First-principles data

Compound, System, Theory, Shortest bond length from Ru to ammonia [Å], Longest bond length from Ru to ammonia [Å], Shortest bond length from Ru to water [Å], Longest bond length from Ru to water [Å]
tetracation [Ru(NH3)3(H2O)4]⁴⁺ in an aqueous medium, "capped trigonal prismatic, singlet", B3LYP-D4/C-PCM with no outer waters, 2.083, 2.110, 2.044, 2.167